Task: estimate the hybrid DFT (HSE06) result for Ag5BiF8 (C2/m) (on the lattice of Ag5InF8).
Answer: computed bandgap 3.2 eV

Q: What does TM give for A15 Mo3Ge (Pm-3n, #223)?
A: The mean atomic volume is 15 Å3/atom.

Task: estimate the DFT (r2SCAN) result for W2TaAl (P42/mmc).
Answer: computed bandgap 0.0 eV

Q: What does BLYP give for Mg2CoSn (P6_3/mmc, #194) (-1% [11-20] uniaxial strain)?
A: The DOS within ~0.2 eV of E_F is 0.547 states/eV per atom.

Task: estimate the MACE-MPA-0 (machine-learned potential) result for Au2SnGeAs2 (P1).
Answer: wavenumber of the lowest-lying optical phonon at the Brillouin zone centre (negative if imaginary) 54.58 cm⁻¹

Q: What does DFT (LDA) give for boron sulfide (B2S3) (Cmc2_1, #36) (+1% [100] uniaxial strain)?
A: The computed direct band gap is 1.739 eV.

Q: What does hybrid DFT (HSE06) give for VPd5Zn (P4/mmm, #123)?
A: The wavenumber of the lowest-lying optical phonon at the Brillouin zone centre (negative if imaginary) is 89.17 cm⁻¹.

Task: estimate the DFT (r2SCAN) result for Cd5HgTe6 (P31m, #157).
Answer: formation energy -0.5 eV atom⁻¹